Calculated properties

Calculations on LiAc4CuO8 (Cmmm) with DFT (r2SCAN) yield a slope of Eg versus pressure of -17.6 meV/GPa, a calculated change in band gap per unit volumetric strain of 2.00 eV, a calculated dE_g^dir/d ln V of 1.95 eV and a bulk modulus of 114 GPa.
With DFT (r2SCAN), we obtain for Cu2GaAlSe4 (No. 82) a slope of Eg versus pressure of 68.5 meV/GPa, a calculated change in band gap per unit volumetric strain of -4.86 eV, a calculated dE_g^dir/d ln V of -4.86 eV and a bulk modulus of 71.0 GPa.
With r2SCAN+rVV10, we obtain for PdSeS (P212121) a slope of Eg versus pressure of -185 meV/GPa, a calculated change in band gap per unit volumetric strain of 6.17 eV, a calculated dE_g^dir/d ln V of 4.12 eV and a bulk modulus of 33.4 GPa.
Calculations on AgRhMo2O8 (P-3m1) with DFT (r2SCAN) yield a slope of Eg versus pressure of -0.7 meV/GPa, a calculated change in band gap per unit volumetric strain of 0.04 eV, a calculated dE_g^dir/d ln V of 0.17 eV and a bulk modulus of 63.4 GPa.
Calculations on Mg4NF5 (No. 12) with DFT (r2SCAN) yield a slope of Eg versus pressure of 42.5 meV/GPa, a calculated change in band gap per unit volumetric strain of -2.74 eV, a calculated dE_g^dir/d ln V of -2.74 eV and a bulk modulus of 64.4 GPa.
Calculations on Ba2YFeO5 (No. 14) with r2SCAN+U yield a slope of Eg versus pressure of 2.1 meV/GPa, a calculated change in band gap per unit volumetric strain of -0.15 eV, a calculated dE_g^dir/d ln V of -0.55 eV, a logarithmic volume derivative of the magnetic moment of 0.04 and a bulk modulus of 73.0 GPa.
With r2SCAN+rVV10, we obtain for C8H24Ge4MnN2S10 (No. 82) a slope of Eg versus pressure of -71.9 meV/GPa, a calculated change in band gap per unit volumetric strain of 1.30 eV, a calculated dE_g^dir/d ln V of 1.34 eV, a logarithmic volume derivative of the magnetic moment of 0.02 and a bulk modulus of 18.1 GPa.
With r2SCAN+rVV10, we obtain for HgCdS2 (Pna21) a slope of Eg versus pressure of 29.2 meV/GPa, a calculated change in band gap per unit volumetric strain of -1.82 eV, a calculated dE_g^dir/d ln V of -1.82 eV and a bulk modulus of 62.2 GPa.
Calculations on BaSe2 (C2/c) with r2SCAN+rVV10 yield a slope of Eg versus pressure of -28.3 meV/GPa, a calculated change in band gap per unit volumetric strain of 0.97 eV, a calculated dE_g^dir/d ln V of 0.99 eV and a bulk modulus of 34.3 GPa.
Calculations on Sr16Cu8O23 (No. 2) with DFT (r2SCAN) yield a slope of Eg versus pressure of 5.6 meV/GPa, a calculated change in band gap per unit volumetric strain of -0.56 eV, a logarithmic volume derivative of the magnetic moment of 0.20 and a bulk modulus of 101 GPa.
Calculations on CuHg2AlS4 (No. 82) with DFT (r2SCAN) yield a slope of Eg versus pressure of 49.9 meV/GPa, a calculated change in band gap per unit volumetric strain of -3.55 eV, a calculated dE_g^dir/d ln V of -3.55 eV and a bulk modulus of 71.2 GPa.
Calculations on Ba4Sm2Cu2O9 (No. 118) with DFT (r2SCAN) (remark: 4f levels left out; 4f moments left out) yield a slope of Eg versus pressure of 4.2 meV/GPa, a calculated change in band gap per unit volumetric strain of -0.40 eV, a calculated dE_g^dir/d ln V of -0.41 eV, a logarithmic volume derivative of the magnetic moment of -0.20 and a bulk modulus of 94.9 GPa.
With r2SCAN+U, we obtain for LiCrW2O8 (C2/c) a slope of Eg versus pressure of -8.7 meV/GPa, a calculated change in band gap per unit volumetric strain of 1.12 eV, a calculated dE_g^dir/d ln V of 1.04 eV, a logarithmic volume derivative of the magnetic moment of 0.11 and a bulk modulus of 129 GPa.
With r2SCAN+rVV10, we obtain for Er(IO3)3·2H2O (No. 2) (remark: 4f levels left out) a slope of Eg versus pressure of -58.9 meV/GPa, a calculated change in band gap per unit volumetric strain of 2.35 eV, a calculated dE_g^dir/d ln V of 2.11 eV and a bulk modulus of 39.8 GPa.
With DFT (r2SCAN), we obtain for Sr2Zn2As3 (No. 12) a slope of Eg versus pressure of 17.4 meV/GPa, a calculated change in band gap per unit volumetric strain of -0.95 eV, a calculated dE_g^dir/d ln V of -0.88 eV and a bulk modulus of 54.5 GPa.
Calculations on VN3S2Br2 (No. 2) with r2SCAN+rVV10 yield a slope of Eg versus pressure of -84.5 meV/GPa, a calculated change in band gap per unit volumetric strain of 1.35 eV, a calculated dE_g^dir/d ln V of 1.31 eV and a bulk modulus of 16.0 GPa.
With DFT (r2SCAN), we obtain for NaNbN2 (R-3m) a slope of Eg versus pressure of -5.7 meV/GPa, a calculated change in band gap per unit volumetric strain of 0.76 eV, a calculated dE_g^dir/d ln V of -1.11 eV and a bulk modulus of 133 GPa.
With r2SCAN+rVV10, we obtain for SnH5C2PO3 (No. 9) a slope of Eg versus pressure of -75.1 meV/GPa, a calculated change in band gap per unit volumetric strain of 1.16 eV, a calculated dE_g^dir/d ln V of 1.60 eV and a bulk modulus of 15.4 GPa.
Calculations on YTiIrO6 (No. 15) with DFT (r2SCAN) yield a slope of Eg versus pressure of -6.0 meV/GPa, a calculated change in band gap per unit volumetric strain of 0.97 eV, a calculated dE_g^dir/d ln V of 0.84 eV, a logarithmic volume derivative of the magnetic moment of 0.20 and a bulk modulus of 162 GPa.
Calculations on aluminum sulfide (Al2S3) (No. 167) with DFT (r2SCAN) yield a slope of Eg versus pressure of 6.8 meV/GPa, a calculated change in band gap per unit volumetric strain of -0.72 eV, a calculated dE_g^dir/d ln V of -1.18 eV and a bulk modulus of 106 GPa.
With DFT (r2SCAN), we obtain for KBa2ReN4 (No. 4) a slope of Eg versus pressure of 3.7 meV/GPa, a calculated change in band gap per unit volumetric strain of -0.18 eV, a calculated dE_g^dir/d ln V of 0.33 eV and a bulk modulus of 49.8 GPa.
Calculations on KNaO (No. 129) with DFT (r2SCAN) yield a slope of Eg versus pressure of 138 meV/GPa, a calculated change in band gap per unit volumetric strain of -5.85 eV, a calculated dE_g^dir/d ln V of -6.16 eV and a bulk modulus of 42.4 GPa.
Calculations on CaBiCuSe3 (P21/m) with r2SCAN+rVV10 yield a slope of Eg versus pressure of 74.9 meV/GPa, a calculated change in band gap per unit volumetric strain of -3.84 eV, a calculated dE_g^dir/d ln V of -4.03 eV and a bulk modulus of 51.3 GPa.
With r2SCAN+U, we obtain for CaLaFeWO6 (No. 1) a slope of Eg versus pressure of -10.9 meV/GPa, a calculated change in band gap per unit volumetric strain of 1.64 eV, a calculated dE_g^dir/d ln V of 2.24 eV, a logarithmic volume derivative of the magnetic moment of 0.13 and a bulk modulus of 150 GPa.
Calculations on KFe2Mo2O10H3 (No. 12) with r2SCAN+U yield a slope of Eg versus pressure of -36.4 meV/GPa, a calculated change in band gap per unit volumetric strain of 1.83 eV, a calculated dE_g^dir/d ln V of 1.68 eV, a logarithmic volume derivative of the magnetic moment of 0.04 and a bulk modulus of 50.3 GPa.
Calculations on CaSnSeS (No. 25) with r2SCAN+rVV10 yield a slope of Eg versus pressure of -106 meV/GPa, a calculated change in band gap per unit volumetric strain of 5.15 eV, a calculated dE_g^dir/d ln V of 7.38 eV and a bulk modulus of 48.4 GPa.
With r2SCAN+rVV10, we obtain for cadmium sulfide (CdS) (No. 160) a slope of Eg versus pressure of 37.2 meV/GPa, a calculated change in band gap per unit volumetric strain of -2.34 eV, a calculated dE_g^dir/d ln V of -2.34 eV and a bulk modulus of 63.0 GPa. Measurements on CdS (hexagonal, P63mc) find a bulk modulus of 59 GPa (polycrystal, 293 K). Measurements on CdS (wurtzite, P63mc) find a pressure slope of the gap of 45 meV/GPa (direct gap).
With DFT (r2SCAN), we obtain for Mg2B24C (No. 118) a slope of Eg versus pressure of -0.6 meV/GPa, a calculated change in band gap per unit volumetric strain of 0.12 eV, a calculated dE_g^dir/d ln V of 0.32 eV and a bulk modulus of 215 GPa.
Calculations on BaZnOTe (No. 186) with r2SCAN+rVV10 yield a slope of Eg versus pressure of 83.0 meV/GPa, a calculated change in band gap per unit volumetric strain of -4.13 eV, a calculated dE_g^dir/d ln V of -4.13 eV and a bulk modulus of 49.7 GPa.
With r2SCAN+U, we obtain for SnW3(PO4)6 (No. 1) a slope of Eg versus pressure of 16.5 meV/GPa, a calculated change in band gap per unit volumetric strain of -0.92 eV, a calculated dE_g^dir/d ln V of -0.82 eV, a logarithmic volume derivative of the magnetic moment of 0.03 and a bulk modulus of 55.6 GPa.
Calculations on CuNiF5 (Immm) with r2SCAN+U yield a slope of Eg versus pressure of 16.4 meV/GPa, a calculated change in band gap per unit volumetric strain of -1.81 eV, a calculated dE_g^dir/d ln V of -2.11 eV, a logarithmic volume derivative of the magnetic moment of 0.14 and a bulk modulus of 110 GPa.
With r2SCAN+rVV10, we obtain for Ba2YScTe5 (No. 36) a slope of Eg versus pressure of -91.1 meV/GPa, a calculated change in band gap per unit volumetric strain of 3.23 eV, a calculated dE_g^dir/d ln V of 2.77 eV and a bulk modulus of 35.4 GPa.